Computed values

## gas-phase abstraction Co(EtCp)2 + OH → Co(cyclo[C(CH2CH2)CHCHCHCH])(EtCp) + H2O
ωB97M-V//ωB97X-D3(BJ) results
quantum tunnelling correction factor at 100 °C from the Eckart model for the highest transition state: 1
quantum tunnelling correction factor at 200 °C from the Eckart model for the highest transition state: 1
quantum tunnelling correction factor at 300 °C from the Eckart model for the highest transition state: 1
quantum tunnelling correction factor at 400 °C from the Eckart model for the highest transition state: 1